Calculated properties

compound & system & functional & remark & result \\
\hline
hydroxylated wz-ZnO(0001) (5.6 μ-OH nm⁻²) & surface O atom (bonded to Zn, and to Sn of the adsorbate; 0.6 Å above the adsorbate-free surface's top heavy atom) beside the adsorbed product of the step O-H* + SnI4 → O-SnI3* + HI, coverage 0.92 per nm² & PBEsol ΔSCF on r2SCAN+rVV10 geometries & its lab check passed, but had no case like this; the slab has an unscreened polarization field; the slab's own field lowers the top's lines by roughly 0.2 eV against the substrate's; the product may have lower forms & O 1s BE (vs. E_vac of the adsorbate-free surface, one-point calibration to experiment) 532.88 eV; E_B(O 1s) − E_B(substrate O 1s) -0.64 eV \\
pristine AlN(10-10) & O atom (bonded to C, and to Al of the surface) of intact adsorbed hexafluoroacetylacetone (enol), coverage 1.08 per nm² & PBEsol ΔSCF on r2SCAN+rVV10 geometries & its lab check passed, but had no case like this; at best metastable, as a reacted form is lower & O 1s BE (vs. E_vac of the adsorbate-free surface, one-point calibration to experiment) 536.88 eV \\
hydroxylated bixbyite In2O3(111) substrate with 3.4 × 10¹⁴ bridging OH groups/cm² & surface O atom (bonded to 3 In; accepting an H bond from N; 0.4 Å below the adsorbate-free surface's top heavy atom) beside reacted Hf(NEtMe)4 (turned into C12H33HfN4 (with H from the slab, on O)), coverage 0.56 per nm² & PBEsol ΔSCF on r2SCAN+rVV10 geometries & its lab check passed, but had no case like this; other products may be lower & O 1s BE (vs. E_vac of the adsorbate-free surface, one-point calibration to experiment) 533.69 eV; E_B(O 1s) − E_B(substrate O 1s) -0.37 eV \\
monoclinic HfO2(001) hydroxylated to 7.6 bridged OH groups/nm² & surface O atom (bonded to 2 Hf, and to Hf of the adsorbate; 0.1 Å below the adsorbate-free surface's top heavy atom; one of 2 alike) beside the adsorbed product of the step O-H* + O-Hf(C5H5)(NMe2)2* → (O)2Hf(C5H5)(NMe2)* + HNMe2 (earlier: HfCp(NMe2)3 binds at O-H and loses NMe2 as HNMe2), coverage 0.95 per nm² & PBEsol ΔSCF on r2SCAN+rVV10 geometries & its lab check passed, but had no case like this; the product may have lower forms & O 1s BE (vs. E_vac of the adsorbate-free surface, one-point calibration to experiment) 535.13 eV; E_B(O 1s) − E_B(substrate O 1s) -0.27 eV \\
low-cristobalite SiO2 (101) facet terminated by single silanols at 4.9/nm² & O atom (in C3H9O4Si; bonded to 2 O) of the adsorbed product of the step O-SiHMe(OEt)* + O3 → O-SiH(OEt)(OOOMe)* (earlier: SiHMe(OEt)2 binds at O-H and loses OEt as EtOH), coverage 0.61 per nm² & PBEsol ΔSCF on r2SCAN+rVV10 geometries & its lab check passed, but had no case like this; the product may have lower forms; less sure, as electrons probably drifted into a level that the hole pulls down & O 1s BE (vs. E_vac of the adsorbate-free surface, one-point calibration to experiment) 540.49 eV; E_B(O 1s) − E_B(substrate O 1s) 2.55 eV \\
hydroxylated anatase TiO2(001) at a terminal OH coverage of 4.7 nm⁻² & surface O atom (bonded to Ti, and to Ti of the adsorbate; accepting an H bond from O; 0.1 Å above the adsorbate-free surface's top heavy atom) beside the adsorbed product of the step O-H* + Ti(NEt2)4 → O-Ti(NEt2)3* + HNEt2, coverage 0.78 per nm² & r2SCAN ΔSCF on r2SCAN+rVV10 geometries & its lab check passed, but had no case like this; the real surface's full reconstruction is left out; the product may have lower forms & O 1s BE (vs. E_vac of the adsorbate-free surface, one-point calibration to experiment) 535.53 eV; E_B(O 1s) − E_B(substrate O 1s) -0.12 eV; O 1s XPS shift due to initial-state effects, measured from the substrate's own peak -0.39 eV; final-state (screening) contribution to the O 1s binding energy shift from the substrate line 0.27 eV \\
β-Si3N4(0001) with 6.0 NH2 and 6.0 NH per nm² & O atom (in a molecule with no bond to the surface; bonded to C; one of 6 alike) of intact adsorbed dicobalt hexacarbonyl tert-butylacetylene, coverage 0.67 per nm² & PBEsol ΔSCF on r2SCAN+rVV10 geometries & its lab check passed, but had no case like this; less sure, as electrons probably drifted into a level that the hole pulls down & O 1s BE (vs. E_vac of the adsorbate-free surface, one-point calibration to experiment) 538.50 eV \\
hydroxylated hexagonal La2O3(0001), with 10.0 OH per nm² & surface O atom (bonded to H and 2 La; 0.2 Å above the adsorbate-free surface's top heavy atom) beside reacted XeF2 (split into Xe (with no bond to the surface) and 2 × F (on La)), coverage 0.83 per nm² & PBEsol ΔSCF on r2SCAN+rVV10 geometries & its lab check passed, but had no case like this; one of several forms of this termination; the surface is metastable, as it has a lower form; other products may be lower; a little less sure, as it converged slowly & O 1s BE (vs. E_vac of the adsorbate-free surface, one-point calibration to experiment) 534.16 eV \\
bare, unpassivated (-111) surface of the monoclinic polymorph of ZrO2 & O atom (bonded to C; 5.3 Å above the adsorbate-free surface's top heavy atom) of intact adsorbed W(CO)6, coverage 0.75 per nm² & HSE06 ΔSCF on r2SCAN+rVV10 geometries & its lab check passed, but had no case like this & O 1s BE (vs. E_vac of the adsorbate-free surface, one-point calibration to experiment) 537.78 eV; E_B(O 1s) − E_B(substrate O 1s) 2.60 eV \\
hydroxylated β-Ga2O3(010) (5.8 terminal OH/nm², 5.8 bridging OH/nm²) & surface O atom (bonded to H and Ga, and to Ti of the adsorbate; accepting an H bond from O, donating an H bond to O; 0.6 Å below the adsorbate-free surface's top heavy atom) beside the adsorbed product of the step O-H* + Ti(NMe2)4 → O-Ti(NMe2)3* + HNMe2, coverage 0.73 per nm² & HSE06 ΔSCF on r2SCAN+rVV10 geometries & its lab check passed, but had no case like this; the product may have lower forms & O 1s BE (vs. E_vac of the adsorbate-free surface, one-point calibration to experiment) 536.42 eV; E_B(O 1s) − E_B(substrate O 1s) 0.66 eV \\
monoclinic HfO2(010) sandwiched between W(110) electrodes with 5.6 additional O atoms/nm² & O atom (bonded to 1 W at 1.96 Å and 2 Hf at 2.04 to 2.36 Å; 2.4 Å from the defect's centre; 2.2 Å into the monoclinic HfO2(010) from the electrode's outer plane) at interstitial O (1.3 Å outside the electrode's outer plane) in a stack & r2SCAN ΔSCF & atoms' shifts narrowly missed their lab check; one small model of the interface; the oxide's binding energies are probably too high & Fermi-level-referenced O 1s binding energy (calibrated with one measured line) 530.02 eV \\
pristine MgO(100) & O atom (bonded to C, and to 4 Mg of the surface) of intact adsorbed Mo(CO)6, coverage 0.71 per nm² & HSE06 ΔSCF on r2SCAN+rVV10 geometries & its lab check passed, but had no case like this; a bond of the surface opens & O 1s BE (vs. E_vac of the adsorbate-free surface, one-point calibration to experiment) 535.97 eV; E_B(O 1s) − E_B(substrate O 1s) 2.28 eV \\
(OH + H)/Si(100)-(2×1) (one pair per dimer, all OH on one side of the row) & O atom (in a molecule with no bond to the surface; bonded to C; accepting an H bond from O) of intact adsorbed EtCOOH, coverage 0.85 per nm² & PBEsol ΔSCF on r2SCAN+rVV10 geometries & the surface is metastable, as it has a lower form; at best metastable, as a reacted form is lower & O 1s BE (vs. E_vac of the adsorbate-free surface, one-point calibration to experiment) 536.61 eV \\
hydroxylated α-Al2O3(0001), with 5.1 terminal OH and 5.1 bridging OH per nm² & surface O atom (bonded to 2 H and Al; donating an H bond to O; 0.3 Å below the adsorbate-free surface's top heavy atom) beside intact adsorbed acetic acid, coverage 0.73 per nm² & r2SCAN ΔSCF on r2SCAN+rVV10 geometries & a bond of the surface opens & O 1s BE (vs. E_vac of the adsorbate-free surface, one-point calibration to experiment) 539.58 eV; E_B(O 1s) − E_B(substrate O 1s) 3.06 eV; O 1s XPS shift due to initial-state effects, measured from the substrate's own peak 1.91 eV; final-state (screening) contribution to the O 1s binding energy shift from the substrate line 1.15 eV \\
GaN(10-10) with one NH2 on each surface Ga atom and one H on each surface N atom & O atom (in C2H3O2, which has no bond to the surface; bonded to C; accepting 2 H bonds from N; one of 2 alike) of reacted acetic acid (split into C2H3O2 (with no bond to the surface) and H (on N)), coverage 1.01 per nm² & r2SCAN ΔSCF on r2SCAN+rVV10 geometries & its lab check passed, but had no case like this; other products may be lower & O 1s BE (vs. E_vac of the adsorbate-free surface, one-point calibration to experiment) 534.94 eV \\
metal-insulator-metal stack of monoclinic (010) HfO2 with (001) TiN electrodes & O atom (bonded to 1 Si at 1.61 Å and 1 Hf at 2.00 Å with an angle of 141°; bonded to the added Si; 4.1 Å into the monoclinic HfO2(010) from the electrode's outer plane) at Si on Hf's site (3.1 Å into the monoclinic HfO2(010) from the electrode's outer plane) in a stack & LAK ΔSCF on r2SCAN geometries & atoms' shifts narrowly missed their lab check; one small model of the interface; the stack has a lower, rebuilt form; includes a wider rearrangement of the stack; the oxide's binding energies are probably too high & Fermi-level-referenced O 1s binding energy (calibrated with one measured line) 532.25 eV \\